First-principles data

theta-aluminium oxide [C2/m], Ga-Mg pair (Ga(Al)–Mg(Al)), defect charge 0, S = 1/2, Al positions (4 × O, d_avg = 1.77 Å) and (6 × O, d_avg = 1.93 Å), ~C1 point symmetry
functional: r2SCAN on HSE06 geometries
remark: HSE06, which gave the structure, may spread the hole too far
net spin magnetization summed over all Al sites: -0.02 electrons
net spin magnetization summed over all Ga sites: 0.00 electrons
net spin magnetization summed over all Mg sites: 0.00 electrons
net spin magnetization summed over all O sites: 1.02 electrons